First-principles data

Within DFT (r2SCAN), NiCoRh2Cr2 (#6) is found to have a mean distance from the Rh site to its 12 nearest neighbours of 2.566 Å.

Within TPSS, PtCoO3 (#65) is found to have a density of states within about 0.2 eV of the Fermi level of 0.344 states/eV per atom, a spin polarisation near the Fermi level of -67.99 % and a largest spin moment on one atom of 2.541 μB.